DFT results

1. Ni2AgAl3 (P4/mmm), (110) surface, 10.2 Å film: mBEEF (remark: doubtful: it includes the strain energy of another functional's geometry) surface energy 1.52 J/m2
2. IrIn2O6 (001) (Pnnm), 13.1 Å film: r2SCAN meta-GGA surface energy 1.52 J/m2
3. Ti4MoCo3 (110) (P4/mmm), 8.5 Å film: HSE12 (remark: doubtful: it includes the strain energy of another functional's geometry) surface energy 2.10 J/m2
4. Zn5S2Te3 (100) (I-4m2), 4.1 Å film: DFT (PBEsol) surface energy 0.30 J/m2
5. Ta2Co3Si (10-10) (P6_3/mmc), 4.2 Å film: r2SCAN+rVV10 (remark: doubtful: it includes the strain energy of another functional's geometry) surface energy 3.57 J/m2
6. CaCo2B2N (100) (I4/mmm), 5.1 Å film: PET-OMat-S (machine-learned potential) surface energy 1.88 J/m2
7. SrCa2Te3 (11-20) (P-3m1), 13.6 Å film: HSE12s+SOC (remark: doubtful: it includes the strain energy of another functional's geometry) surface energy 0.63 J/m2
8. ScV2B6 (10-10) (P6/mmm), 9.1 Å film: SevenNet-l3i5 (machine-learned potential) surface energy 3.21 J/m2
9. Cs2IrFCl5 (100) (I4mm), 14.2 Å film: DFT (PBEsol) surface energy 0.11 J/m2
10. Sc2CuGa2 (010) (C2/m), 4.1 Å film: HSE06 hybrid DFT (remark: doubtful: it includes the strain energy of another functional's geometry) surface energy 1.57 J/m2
11. W6Ag (11-20) (R-3), 11.9 Å film: HSE06 hybrid DFT (remark: doubtful: it includes the strain energy of another functional's geometry) surface energy 4.41 J/m2
12. BaCaSb (101) (P4/nmm), 12.9 Å film: r2SCAN+SOC surface energy 0.49 J/m2
13. SrBeSbH (11-20) (P3m1), 8.4 Å film: MS-PBEl (remark: doubtful: it includes the strain energy of another functional's geometry) surface energy 0.66 J/m2
14. RbIn4I5 (100) (I4/m), 10.9 Å film: DFT-LDA surface energy 0.16 J/m2
15. MoRh3Zn2 (110) (P4/mmm), 8.0 Å film: r2SCAN+rVV10 surface energy 2.51 J/m2
16. TiNbWAl (110) (F-43m), 9.0 Å film: PET-OMat-S (machine-learned potential) surface energy 2.09 J/m2
17. Ba4SnP (P4/mmm), (101) surface, 4.6 Å film: r2SCAN meta-GGA surface energy 0.37 J/m2
18. Au2GaTe3 (010) (Cc), 19.7 Å film: r2SCAN+SOC (remark: doubtful: it includes the strain energy of another functional's geometry) surface energy 0.31 J/m2
19. NbAu (100) (Cmme), 3.6 Å film: DFT (PBEsol) surface energy 2.00 J/m2
20. Fe2Al (101) (I4/mmm), 13.6 Å film: HISS (remark: doubtful: it includes the strain energy of another functional's geometry) surface energy 1.81 J/m2
21. In4SnTe5 (100) (I4/mmm), 6.6 Å film: DFT (PBEsol) surface energy 0.41 J/m2
22. NiSn3 (10-10) (P6_3/m), 12.2 Å film: optPBE-vdW (remark: doubtful: it includes the strain energy of another functional's geometry) surface energy 0.43 J/m2
23. Au4Cu4Ge (001) (I4/mmm), 7.5 Å film: PET-MAD-S 1.6 (machine-learned potential) surface energy 1.15 J/m2
24. Ag6Al (11-20) (R-3), 11.3 Å film: MACE-MPA-0 (machine-learned potential) surface energy 0.87 J/m2